gaseous bis(cyclopentadienyl)dimethyltitanium (TiCp2Me2), Ti atom (bonded to 12 C), isolated molecule | r2SCAN+rVV10 | shortest bond length Ti-C: 2.16 Å | longest bond length Ti-C: 2.43 Å